Simulation summary

Ba2SrBi2 in No. 127 was studied in HSE06, where its bandgap calculated with spin–orbit coupling (SOC) equals 0.00 eV.
Bi2NiGaO6 in R3 was studied in r2SCAN+U shifted to the HSE06 gap, where its theoretical absorption onset relative to the band gap equals 0.27 eV, its direct absorption edge (α = 10 μm⁻¹) equals 1.34 eV, its α_direct at λ = 589 nm equals 22 per μm and its theoretical maximum power conversion efficiency of a 0.5 μm thick solar cell from direct absorption equals 24.2 %.
Within HSE06, KInI2 in No. 123 is found to have a theoretical minimum direct energy gap of 1.91 eV, a bandgap calculated with spin–orbit coupling (SOC) of 1.82 eV and a theoretical direct band gap with SOC of 1.82 eV.
Within r2SCAN+rVV10, Rb2PuO2Br4 in C2/m is found to have an electron DOS mass mde of 11 m₀, an effective density of states for electrons at T = 300 K of 8.6e+20 per cm³, an energy separation to the next conduction band of the same spin of 0.10 eV, an energy separation to the opposite-spin conduction band minimum of 0.31 eV, an effective hole mass of 1.9 m₀ and a hole DOS mass mdh of 1.6 m₀.
Within r2SCAN+rVV10, Cs2Y2NpSe6 in No. 12 is found to have an electron effective mass me* along the a direction of 3.7 m₀ and an electron effective mass along [010] of 5.0 m₀.
dialuminum trisulfide (Al2S3) in No. 36 was studied in r2SCAN+rVV10, where its elastic constant C11 equals 143 GPa, its elastic constant C12 equals 18.9 GPa, its elastic constant C13 equals 38.0 GPa, its elastic constant C22 equals 42.4 GPa, its elastic constant C23 equals 8.7 GPa and its elastic constant C33 equals 179 GPa.
Within r²SCAN, Li3GdP2 in No. 164 is found to have a mh* (ab plane) of 1.4 m₀ and a hole effective mass along the c axis of 0.20 m₀.
Within r²SCAN, Ca4ErO(BO3)3 in No. 8 is found to have an electron effective mass along a direction 7° from [001] of 0.45 m₀, an electron effective mass along [010] of 0.75 m₀ and an effective mass of electrons at an angle of 7° to the normal of the (100) plane of 0.94 m₀.
Y3ZnAl3Ge2 in No. 189 was studied in r²SCAN, where its real part of the dielectric function at 633 nm equals 5.4 and its ε″(633 nm) equals 27.
Fe6RhIr in No. 123 was studied in r²SCAN, where its density of states at the Fermi level with spin-orbit coupling equals 0.33 per eV per atom and its atomization energy per atom with SOC equals 5.06 eV per atom.
CaIr4As12 in No. 204 was studied in r²SCAN, where its Ca-3d N(EF) per eV per Ca atom equals 0.26, its Ir-5d N(EF) per eV per Ir atom equals 0.21, its As-4s N(EF) per eV per As atom equals 0.057 and its As-4p N(EF) per eV per As atom equals 0.23.
Within r²SCAN, CaIrGaAl in No. 12 is found to have a nearest-neighbour bond length d(Ir–Al) of 2.50 Å, a nearest-neighbour bond length d(Ir–Ga) of 2.56 Å and a nearest-neighbour bond length d(Ca–Ir) of 2.91 Å.